{"compound": "Ti2SiC (10-10) surface", "space_group": "P6_3/mmc", "method": "BEEF-vdW, on RPBE's structures", "H adsorption energy (BEEF-vdW) [eV]": 0.00}
{"compound": "Al2Nb3C (110) surface", "space_group": "P4_132", "method": "BEEF-vdW, on RPBE's structures", "H adsorption energy (BEEF-vdW) [eV]": -0.86, "N adsorption energy (BEEF-vdW) [eV]": -1.60, "E_ads(H) − E_ads(N) (BEEF-vdW) [eV]": 0.74}
{"compound": "Ir3Ru2 (20-1) surface", "space_group": "C2/c", "method": "BEEF-vdW, on RPBE's structures", "H adsorption energy (BEEF-vdW) [eV]": -0.39, "S adsorption energy (BEEF-vdW) [eV]": -2.33, "E_ads(H) − E_ads(S) (BEEF-vdW) [eV]": 1.94}
{"compound": "alpha-MoSi2 (110) surface", "method": "BEEF-vdW, on RPBE's structures", "H adsorption energy (BEEF-vdW) [eV]": -0.03, "adsorption energy ΔE_ads of CO calculated with the BEEF-vdW functional [eV]": -1.70, "BEEF-vdW adsorption energy of H relative to that of CO [eV]": 1.67}
{"compound": "Al2V5C3 (0001) surface", "space_group": "R-3m", "method": "BEEF-vdW, on RPBE's structures", "H adsorption energy (BEEF-vdW) [eV]": -0.92, "adsorption energy ΔE_ads of OH calculated with the BEEF-vdW functional [eV]": -1.76, "BEEF-vdW adsorption energy of H relative to that of OH [eV]": 0.84}
{"compound": "GaZn2Ta (111) surface", "space_group": "P4/mmm", "method": "BEEF-vdW, on RPBE's structures", "H adsorption energy (BEEF-vdW) [eV]": -0.64}
{"compound": "MoTiZr (001) surface", "space_group": "I4mm", "system": "slab: large", "method": "BEEF-vdW, on RPBE's structures", "H adsorption energy (BEEF-vdW) [eV]": -0.71}
{"compound": "Mo5SiB2", "space_group": "I4/mcm", "system": "(001) surface", "method": "BEEF-vdW, on RPBE's structures", "H adsorption energy (BEEF-vdW) [eV]": -0.63, "adsorption energy ΔE_ads of CO calculated with the BEEF-vdW functional [eV]": -2.24, "BEEF-vdW adsorption energy of H relative to that of CO [eV]": 1.60}
{"compound": "Fe6NaGe6 (001) surface", "space_group": "Immm", "method": "BEEF-vdW, on RPBE's structures", "H adsorption energy (BEEF-vdW) [eV]": -0.24, "N adsorption energy (BEEF-vdW) [eV]": 0.26, "E_ads(H) − E_ads(N) (BEEF-vdW) [eV]": -0.50}
{"compound": "Hf6N5", "space_group": "C2/m", "system": "(10-1) surface", "method": "BEEF-vdW, on RPBE's structures", "H adsorption energy (BEEF-vdW) [eV]": -0.32}
{"compound": "NiYGe2 (131) surface", "space_group": "Cmcm", "method": "BEEF-vdW, on RPBE's structures", "H adsorption energy (BEEF-vdW) [eV]": -0.03, "S adsorption energy (BEEF-vdW) [eV]": -1.75, "E_ads(H) − E_ads(S) (BEEF-vdW) [eV]": 1.72}
{"compound": "Ti6N (2-1-11) surface", "space_group": "P-31m", "method": "BEEF-vdW, on RPBE's structures", "H adsorption energy (BEEF-vdW) [eV]": -1.13}
{"compound": "Pd2Si (0001) surface", "space_group": "P-62m", "system": "slab: large", "method": "BEEF-vdW, on RPBE's structures", "H adsorption energy (BEEF-vdW) [eV]": 0.13, "O adsorption energy (BEEF-vdW) [eV]": 0.00, "E_ads(H) − E_ads(O) (BEEF-vdW) [eV]": 0.13}
{"compound": "AlB2-type ZrB2 (10-11) surface", "method": "BEEF-vdW, on RPBE's structures", "H adsorption energy (BEEF-vdW) [eV]": -0.99, "adsorption energy ΔE_ads of OH calculated with the BEEF-vdW functional [eV]": -1.74, "BEEF-vdW adsorption energy of H relative to that of OH [eV]": 0.74}
{"compound": "ullmannite-type PdSbTe (100) surface", "method": "BEEF-vdW, on RPBE's structures", "H adsorption energy (BEEF-vdW) [eV]": 0.39, "S adsorption energy (BEEF-vdW) [eV]": 0.12, "E_ads(H) − E_ads(S) (BEEF-vdW) [eV]": 0.27}
{"compound": "Ti3WC4", "space_group": "I4/mmm", "system": "(001) surface", "method": "BEEF-vdW, on RPBE's structures", "H adsorption energy (BEEF-vdW) [eV]": -0.16, "adsorption energy ΔE_ads of OH calculated with the BEEF-vdW functional [eV]": -0.11, "BEEF-vdW adsorption energy of H relative to that of OH [eV]": -0.05}
{"compound": "InPd2Sr (0001) surface", "space_group": "P6_3/mmc", "method": "BEEF-vdW, on RPBE's structures", "H adsorption energy (BEEF-vdW) [eV]": -0.36, "O adsorption energy (BEEF-vdW) [eV]": -1.80, "E_ads(H) − E_ads(O) (BEEF-vdW) [eV]": 1.44}
{"compound": "Bi12Au4Cs (100) surface", "space_group": "Im-3", "method": "BEEF-vdW, on RPBE's structures", "remark": "relaxed again to a volume 8% larger than its try's", "H adsorption energy (BEEF-vdW) [eV]": 0.48, "adsorption energy ΔE_ads of CO calculated with the BEEF-vdW functional [eV]": -0.17, "BEEF-vdW adsorption energy of H relative to that of CO [eV]": 0.65}
{"compound": "rock-salt NbC (100) surface", "method": "BEEF-vdW, on RPBE's structures", "H adsorption energy (BEEF-vdW) [eV]": 0.43, "adsorption energy ΔE_ads of OH calculated with the BEEF-vdW functional [eV]": -0.54, "BEEF-vdW adsorption energy of H relative to that of OH [eV]": 0.97}
{"compound": "Cu2SiSe3 (010) surface", "space_group": "Imm2", "system": "slab: large", "method": "BEEF-vdW, on RPBE's structures", "H adsorption energy (BEEF-vdW) [eV]": 1.10}
{"compound": "NiNbAs (210) surface", "space_group": "Pnma", "method": "BEEF-vdW, on RPBE's structures", "H adsorption energy (BEEF-vdW) [eV]": -0.56, "S adsorption energy (BEEF-vdW) [eV]": -2.08, "E_ads(H) − E_ads(S) (BEEF-vdW) [eV]": 1.52}
{"compound": "AlFe3Mn4 (001) surface", "space_group": "Immm", "method": "BEEF-vdW, on RPBE's structures", "H adsorption energy (BEEF-vdW) [eV]": -0.55, "S adsorption energy (BEEF-vdW) [eV]": -3.18, "E_ads(H) − E_ads(S) (BEEF-vdW) [eV]": 2.63}
{"compound": "Ir2Zr2Ca (001) surface", "space_group": "I4/mmm", "method": "BEEF-vdW, on RPBE's structures", "H adsorption energy (BEEF-vdW) [eV]": -0.49}
{"compound": "FeB-type HfSi", "space_group": "Pnma", "system": "(210) surface", "method": "BEEF-vdW, on RPBE's structures", "H adsorption energy (BEEF-vdW) [eV]": -0.07}
{"compound": "GaZr6C4 (0001) surface", "space_group": "P6_3/mmc", "system": "slab: large", "method": "BEEF-vdW, on RPBE's structures", "H adsorption energy (BEEF-vdW) [eV]": -1.26}
{"compound": "In5Cu2Sc (010) surface", "space_group": "Cmcm", "system": "slab: large", "method": "BEEF-vdW, on RPBE's structures", "H adsorption energy (BEEF-vdW) [eV]": 0.11, "S adsorption energy (BEEF-vdW) [eV]": -1.64, "E_ads(H) − E_ads(S) (BEEF-vdW) [eV]": 1.76}
{"compound": "CdPt8 (301) surface", "space_group": "I4/mmm", "method": "BEEF-vdW, on RPBE's structures", "H adsorption energy (BEEF-vdW) [eV]": -0.28, "S adsorption energy (BEEF-vdW) [eV]": -1.75, "E_ads(H) − E_ads(S) (BEEF-vdW) [eV]": 1.46}
{"compound": "Os2LiO6 (10-10) surface", "space_group": "P321", "method": "BEEF-vdW, on RPBE's structures", "H adsorption energy (BEEF-vdW) [eV]": -0.47, "S adsorption energy (BEEF-vdW) [eV]": 0.14, "E_ads(H) − E_ads(S) (BEEF-vdW) [eV]": -0.60}
{"compound": "Ni7Fe5 (312) surface", "space_group": "C2/m", "method": "BEEF-vdW, on RPBE's structures", "H adsorption energy (BEEF-vdW) [eV]": -0.22}
{"compound": "Ni5Sc (10-10) surface", "space_group": "P6/mmm", "method": "BEEF-vdW, on RPBE's structures", "H adsorption energy (BEEF-vdW) [eV]": -0.69, "S adsorption energy (BEEF-vdW) [eV]": -3.11, "E_ads(H) − E_ads(S) (BEEF-vdW) [eV]": 2.42}
{"compound": "Li2Pd13", "space_group": "P-1", "system": "(2-10) surface", "method": "BEEF-vdW, on RPBE's structures", "H adsorption energy (BEEF-vdW) [eV]": -0.42, "S adsorption energy (BEEF-vdW) [eV]": -1.75, "E_ads(H) − E_ads(S) (BEEF-vdW) [eV]": 1.34}
{"compound": "AlWB (010) surface", "space_group": "Cmcm", "method": "BEEF-vdW, on RPBE's structures", "H adsorption energy (BEEF-vdW) [eV]": -0.80, "adsorption energy ΔE_ads of CO calculated with the BEEF-vdW functional [eV]": -1.90, "BEEF-vdW adsorption energy of H relative to that of CO [eV]": 1.10}